First-principles data

According to HSE06, substitutional magnesium on the aluminum site next to copper at an interstitial site in corundum (aluminum(III) oxide) (remark: Mg_Al–Cu_i(+2) can rearrange into a lower defect; Mg_Al–Cu_i can rearrange into a lower defect) has a binding energy for (Mg_Al–Cuᵢ)•• formed from Mg_Al′ + Cuᵢ••• (energy cost of separating the pair) of 1.58 eV.
According to HSE06, substitutional scandium on the zirconium site next to substitutional scandium on the zirconium site in monoclinic zirconium(IV) oxide (P2₁/c) (remark: the host may rearrange around Sc_Zr(+1)) has a binding energy for Fermi level at the host's own trapped hole's level (energy cost of separating the pair) of 0.89 eV.